Computed values

| compound | space group | case | theory | remark | result |
|---|---|---|---|---|---|
| monoclinic LaIrIn | #12 | - | r2SCAN meta-GGA | - | ⟨ε2^inter⟩ (800–2500 nm) 34 |
| tetragonal Rb4TlCl5 | #87 | - | r²SCAN+rVV10 | - | energy above the ground-state hull 11 meV atom⁻¹; crystal binding energy relative to isolated atoms 3.28 eV/atom; volumetric mass density 3.49 g cm⁻³; formation energy E_f calculated with spin–orbit coupling (SOC) -2.040 eV/atom |
| monoclinic Mg2Ag6Sn | #12 | - | r2SCAN meta-GGA | - | average Bader volume of Mg 6.3 Å^3; average Bader volume of Ag 21.0 Å^3; average Bader volume of Sn 25.6 Å^3 |
| monoclinic Cs2Rb2RhO4 | #12 | - | r²SCAN shifted to the HSE06 gap | - | RI at 589 nm (vibration direction 27° from a) 1.77; refractive index along the b axis at 589 nm 2.21; refractive index at 589 nm at 42° to the c axis 2.27 |
| tetragonal TiIr4Al3 | #139 | - | r2SCAN meta-GGA | - | color coordinate L* 75; CIELAB red-green coordinate a* 1; b* 2; colour coordinate C* (CIELAB) 2 |
| Ca3Fe2W2O12 | R3m | - | r²SCAN+U | - | magnetic moment 0.0 μ_B/atom |
| Ni4Cu3Ge | Pmma | - | r2SCAN meta-GGA | - | width of the hyperbolic region 0.00 eV; ⟨ε2^inter⟩ (800–2500 nm) 45 |
| triclinic C12H17ClN2OS | #2 | - | HSE06 hybrid DFT | - | theoretical Eg (direct) 4.51 eV; theoretical band gap in the presence of spin-orbit coupling 4.47 eV |
| Nb2NiSe4S2 | C2/m | - | r²SCAN+rVV10 | - | magnitude of the Nb quadrupole coupling constant 33.1 MHz; position of the highest-frequency peak in the niobium NQR spectrum 5.37 MHz; sulfur electric field gradient (Vzz) -0.96 ×10²¹ V/m²; S quadrupolar asymmetry parameter ηQ 0.85; magnitude of the S quadrupole coupling constant 1.61 MHz; position of the highest-frequency peak in the sulfur NQR spectrum 0.898 MHz |
| orthorhombic Ni5Ir | #38 | Mössbauer signal from 193Ir nuclei | r2SCAN meta-GGA | - | isomer shift at Ir nuclei with respect to a metallic Ir absorber 1.07 mm/s |
| monoclinic AgSb | #12 | - | r2SCAN meta-GGA | - | DOS at the Fermi level (SOC included) 0.28 per eV per atom |
| C12H8Cl3NO2S | P-1 | - | r²SCAN+rVV10 | - | nitrogen electric field gradient (Vzz) -10.9 ×10²¹ V/m²; N quadrupolar asymmetry parameter ηQ 0.30; magnitude of the N quadrupole coupling constant 5.39 MHz; position of the highest-frequency peak in the nitrogen NQR spectrum 4.45 MHz; sulfur electric field gradient (Vzz) 3.48 ×10²¹ V/m²; S quadrupolar asymmetry parameter ηQ 0.37 |
| monoclinic CsMnGa2(PO4)3·2H2O | #15 | - | r²SCAN+U | - | mean Bader effective charge QB of Cs 0.91 e; mean Bader effective charge QB of Mn 1.61 e; mean Bader effective charge QB of Ga 2.09 e; mean Bader effective charge QB of H 0.63 e; mean Bader effective charge QB of P 3.89 e; mean Bader effective charge QB of O -1.49 e |
| cubic Zr6CuAu | #200 | - | r2SCAN meta-GGA | - | real part of the dielectric constant at a wavelength of 633 nm -12; absorptive part ε2 of the complex permittivity for 633 nm light 25 |
| tetragonal Mg3Rh2Au | #123 | - | r2SCAN meta-GGA | - | shortest Mg–Rh distance 2.66 angstrom; shortest Mg–Au distance 2.80 angstrom |
| YPS4 | P21/c | - | r²SCAN+rVV10 shifted to the HSE06 gap | - | refractive index (589 nm, nearly ⊥ bc plane) 2.30; refractive index along the b axis at 589 nm 2.38; refractive index at 589 nm at 6° to the c axis 2.46 |
| C5H6AgClN2O4 | P-1 | - | r²SCAN+rVV10 | - | valence-band separation Ev1 − Ev2 0.21 eV |
| Nb7Ni6 | R-3m | - | r2SCAN meta-GGA | metallic, and in good metals electrons carry most of the heat | Pugh ratio (K/G) 2.23; speed of sound (longitudinal) 6.09 km/s; transverse sound velocity 3.22 km/s; average speed of sound 3.60 km/s; Debye temperature 442 K; κL,min 1.2 W/(m·K) |
| orthorhombic TiBrCl | #31 | - | r²SCAN+U+rVV10 | - | electron m* (∥ a) 4.6 m₀; b-axis electron effective mass 6.8 m₀ |
| CaBi2TaO8 | Cmmm | - | r2SCAN meta-GGA | - | luminous transmittance T_lum for a 10 nm thin film 81 %; width of the hyperbolic region 0.75 eV; ⟨ε2^inter⟩ (800–2500 nm) 0.98 |
| triclinic Br2F5 | #2 | - | r²SCAN+rVV10 | - | me* 19.00 m₀ |
| LaFeSi2 | R-3m | - | r2SCAN meta-GGA | - | volume-normalised absorption cross-section of a small spherical particle in water over 400–700 nm 17 μm²/μm³; volume-normalised absorption cross-section of a small spherical particle in water over 700–1350 nm 6.4 μm²/μm³ |
| Sc2OsGa | P4/mmm | - | r2SCAN meta-GGA | - | DOS at the Fermi level (SOC included) 0.33 per eV per atom |
| orthorhombic Ca3Ag2Zn9 | #71 | - | r2SCAN meta-GGA | - | silver electric field gradient (Vzz) 7.64 ×10²¹ V/m²; Ag quadrupolar asymmetry parameter ηQ 0.41 |